crystal & system & functional & distance from the Si centre to the nearest ligand C atom [angstrom] & longest Si(center)–C(ligand) distance [angstrom] & minimum bond angle θ(C–Si–C) [deg] & widest angle at silicon between two Si–C bonds [deg] \\
\hline
gaseous SiMe2(iPr)⁻ & singlet, anion of: isopropyldimethylsilicon & ωB97X-D3(BJ) & 1.950 & 1.960 & 97 & 98 \\
gaseous SiMe4⁺ & doublet, cation of: tetramethylsilane & ωB97X-D3(BJ) & 1.837 & 2.253 & 99 & 118 \\